1. tetragonal Ti4TaBi2 in I4/mcm, no. 140: DFT (r2SCAN) worst-axis resistivity scaling figure of merit ρ0 × λ 51.3 ×10⁻¹⁶ Ω m², degree of spin polarization of the current -13 %
2. orthorhombic LaSc2NiIr2Sn3 in Amm2, no. 38: DFT (r2SCAN) worst-axis resistivity scaling figure of merit ρ0 × λ 45.2 ×10⁻¹⁶ Ω m²
3. orthorhombic Cu2Al in Cmcm, no. 63: DFT (r2SCAN) worst-axis resistivity scaling figure of merit ρ0 × λ 10.1 ×10⁻¹⁶ Ω m²
4. rhombohedral ScHf4S8 in R-3m, no. 166: DFT (r2SCAN) worst-axis resistivity scaling figure of merit ρ0 × λ 43.0 ×10⁻¹⁶ Ω m²
5. La4Ag2In5 in P2/m: DFT (r2SCAN) worst-axis resistivity scaling figure of merit ρ0 × λ 31.6 ×10⁻¹⁶ Ω m², degree of spin polarization of the current -9 %
6. rhombohedral SrCa2Zn2In2 in R-3m, no. 166: DFT (r2SCAN) worst-axis resistivity scaling figure of merit ρ0 × λ 51.3 ×10⁻¹⁶ Ω m²
7. Mg2Ga5 in C2/m: DFT (r2SCAN) worst-axis resistivity scaling figure of merit ρ0 × λ 9.55 ×10⁻¹⁶ Ω m²
8. tetragonal Ti2FeNiPt2Al2 in P-4m2, no. 115: DFT (r2SCAN) worst-axis resistivity scaling figure of merit ρ0 × λ 15.5 ×10⁻¹⁶ Ω m²